Mn2SnSe4 [#65], using the Mn2SnS4 cell parameters by r2SCAN meta-GGA → mean distance to the nearest neighbour 2.610 Å, mean distance from the Se site to its first shell of neighbours 2.622 Å
CsGaS2-mC16 by DD-r2SCANH+SOC → calculated smallest direct gap 5.521 eV
La2CuSbS5 [Ima2] by r2SCAN meta-GGA → formation energy -1.56 eV/atom
YScO4 [#8], 6 GPa by r2SCAN+D3(BJ)-ATM → calculated smallest direct gap 4.282 eV
FeGe2 [I4/mcm], +0.8% biaxial strain in the (110) plane by DFT (PBEsol) → volume 13.9 Å³/atom
Mg2ZrO4 [#12] by TM → hole mass (harmonic mean over directions) 0.944 m_e
CdTl4P4S [#160], 1.5 GPa by HSE06 hybrid DFT → calculated band gap 0.00 eV
V2SSeTe2 [#160] by rVV10 → density 5.740 g/cm³, mean distance to the nearest neighbour 2.549 Å, lattice constant a 3.479 Å, lattice constant c 38.77 Å, mean distance from the V site to its first shell of neighbours 2.546 Å